At the DFT-r2SCAN level, a Ga atom (bonded to 5 O; 2.42 Å from the defect) at interstitial H (charge -1; as a hydroxyl; nearest metals Ga at 2.4 Å, Zn at 2.5 Å, Zn at 2.5 Å, In at 2.6 Å and Ga at 2.8 Å) in amorphous In-Ga-Zn oxide (In:Ga:Zn = 1:2:1) (remark: not checked against measurements; a learned potential made the glass; metals trap two of the electrons, and in HSE06 such forms are almost never as stable as charge +1; without the cell's charged background, about 0.2 eV higher per unit of positive charge; with the core hole its sign may differ) shows an initial-state Ga 1s binding-energy shift (relative to its element's mean in the defect-free film) of 0.46 eV and an initial-state Ga 1s binding-energy shift (relative to the same atom without the defect) of 0.32 eV. At the ωB97M-V//ωB97X-D3(BJ) level, the gas-phase abstraction reaction of InCl3 with SiH3 to give InCl2 and SiH3Cl shows a reaction enthalpy at 298 K of -101.3 kJ/mol, a Gibbs energy of reaction at 100 °C and 1 bar of -105.0 kJ/mol, a Gibbs energy of reaction at 200 °C and 1 bar of -106.1 kJ/mol, a Gibbs energy of reaction at 300 °C and 1 bar of -107.2 kJ/mol and a Gibbs energy of reaction at 400 °C and 1 bar of -108.3 kJ/mol. According to rev-vdW-DF2, surface-bound CH3C(CH)O on silicon-terminated NiSi2(111) has a shortest bond from adsorbate C to surface Si of 1.86 Å, a shortest bond from adsorbate O to surface Si of 1.69 Å, a longest C-H bond length within the adsorbate of 1.10 Å, a longest C-C bond length within the adsorbate of 1.50 Å and a C-O bond length within the adsorbate of 1.36 Å. According to r2SCAN ΔSCF on r2SCAN+rVV10 geometries, an N atom (in C8H24N4Ta; bonded to 2 C and Ta, and to Ti of the surface; one of 2 alike) of reacted Ta(NMe2)5 (split into C8H24N4Ta (on Si and Ti) and C2H6N (on Ti)) on bare C54-TiSi2(001) (coverage 0.64 per nm²) (remark: its lab check passed, but had no case like this; the thin slab distorts; the surface is metastable, as it has a lower form; other products may be lower) has a core-level N 1s binding energy (from the Fermi level, calibrated to one measured line) of 398.26 eV. At the r2SCAN+rVV10 level, Hf(OEt)4 adsorbed on β-Si3N4(0001) with 6.0 F and 6.0 NH per nm² (adsorbed without dissociation, 0.67/nm²) (remark: not checked against measurements; counts from the monomer, though the vapour can be largely dimers) shows an adsorption energy (negative if bound) of -1.08 eV. At the ωB97X-D3(BJ) level, gaseous InMe(OSiH3) (name: methyl(siloxo)indium) shows a zero-point energy of 1.739 eV. According to HSE06-D3(BJ)//r2SCAN+rVV10 with a ωB97M-V cluster correction, the etch step (*Ge)2(*GeH)GeF + H2O(g) → (*Ge)2GeF(OH) + *GeH2 (H2O breaking the Ge-Ge dimer bond) on Ge(100)(2×1) with two H atoms per dimer (one on each Ge) (lateral cell size: 1.28 nm²) (remark: not checked against measurements) has an adsorption energy before reaction (negative if bound) of -0.35 eV and a reaction energy (from the separated reactants to the product) of -0.30 eV. At the dielectric-dependent range-separated hybrid r2SCAN level, gallium atom replacing tellurium in a free-standing 2H-MoTe2 monolayer (remark: such values missed their lab check) shows a transition level above valence band (+1/0) of 0.17 eV, a transition level below conduction band (+1/0) of 1.73 eV, a transition level relative to the vacuum level (+1/0) of -5.22 eV, a transition level above valence band (0/-1) of 0.91 eV, a transition level below conduction band (0/-1) of 0.99 eV and a transition level relative to the vacuum level (0/-1) of -4.49 eV. According to HSE06-D3(BJ)//r2SCAN+rVV10, the reaction MoF6 → MoF5* + F* (dissociative adsorption) on clean (0001) surface of the α polymorph of Al2O3 (1.37 nm² simulation cell) (remark: not checked against measurements; the path was followed in a higher electronic state; the surface has already gained unpaired spins) has an adsorption energy before reaction (negative if bound) of -1.42 eV. At the transition-state theory on r2SCAN+rVV10 (no better than guessing on published processes) level, the initial uptake of tricarbonyl(trimethylenemethane)ruthenium after the inhibitor thiophene (100 Pa; a full layer wherever it stays) on bare Ru(0001) versus amorphous SiO2 with 4.1 OH per nm² (precursor at 10 Pa) (remark: this method missed its lab check on sticking probabilities; first steps on ideal surfaces, not a film's selectivity; one patch of a glass that a learned potential made; the limits are for a further step that takes 1 s or no time; the reference surface relaxed to a lower form; the slab has a lower form; this approach missed its lab check on selectivity; uptake on Ru(0001) may be too high) shows a lower limit of log10 of the uptake rate on Ru(0001) over that on SiO2 (250 °C) of 4.4, a lower limit of log10 of the uptake rate on Ru(0001) over that on SiO2 (350 °C) of 2.2, a upper limit of log10 of the uptake rate on Ru(0001) over that on SiO2 (250 °C) of 5.9 and a upper limit of log10 of the uptake rate on Ru(0001) over that on SiO2 (350 °C) of 7.2. According to harmonic transition-state theory on optB88-vdW//rev-vdW-DF2, the reaction Al(CH3)2Cl2* → Al(CH3)Cl2* + CH3* on Al-terminated θ-CuAl2(001) (remark: the same calculation in rev-vdW-DF2 missed its lab check on barriers) has a log10 of the forward rate constant in s⁻¹ (200 °C) of 5.0, a log10 of the forward rate constant in s⁻¹ (300 °C) of 6.2, a log10 of the forward rate constant in s⁻¹ (400 °C) of 7.0 and a log10 of the backward rate constant in s⁻¹ (300 °C, per site at unit coverages) of 4.2. At the CCSD(T)//ωB97X-D3(BJ) level, the gas-phase dissociative ionization e⁻ + GaH3(SMe2) → GaH2(SMe2)⁺ + H + 2 e⁻ (remark: not checked against measurements) shows a thermochemical threshold energy at 0 K of 9.06 eV.